First-principles data

- ordered Hg0.25Zn0.75Te (Pmn2_1): G0W0@r2SCAN theoretical excess of the least direct gap over the band gap by G0W0, before the exciton 0.00 eV
- CsSmSiS4 (P212121): G0W0@r2SCAN (remark: 4f levels left out) theoretical excess of the least direct gap over the band gap by G0W0, before the exciton 0.03 eV
- ordered Hg0.25Cd0.75S (P-43m): G0W0@r2SCAN theoretical excess of the least direct gap over the band gap by G0W0, before the exciton 0.00 eV
- clinopyroxene MgGeO3 (C2/c): G0W0@r2SCAN theoretical excess of the least direct gap over the band gap by G0W0, before the exciton 0.16 eV
- rankinite (Ca3Si2O7): G0W0@r2SCAN theoretical excess of the least direct gap over the band gap by G0W0, before the exciton 0.00 eV
- corundum-type Mg4Ta2O9 (P-3c1): G0W0@r2SCAN theoretical excess of the least direct gap over the band gap by G0W0, before the exciton 0.00 eV
- brownmillerite Sr2In2O5 (Ima2): G0W0@r2SCAN theoretical excess of the least direct gap over the band gap by G0W0, before the exciton 0.00 eV
- In1 Nb1 O4 (P2/c): G0W0@r2SCAN theoretical excess of the least direct gap over the band gap by G0W0, before the exciton 0.12 eV
- Ti3Sn2O10 (Cmm2): G0W0@r2SCAN theoretical excess of the least direct gap over the band gap by G0W0, before the exciton 0.00 eV
- SnGeO4 (Cmmm): G0W0@r2SCAN theoretical excess of the least direct gap over the band gap by G0W0, before the exciton 0.00 eV
- BaSiO3 (P212121): G0W0@r2SCAN theoretical excess of the least direct gap over the band gap by G0W0, before the exciton 0.10 eV
- K2HfF6 (Fm-3m): G0W0@r2SCAN theoretical excess of the least direct gap over the band gap by G0W0, before the exciton 0.00 eV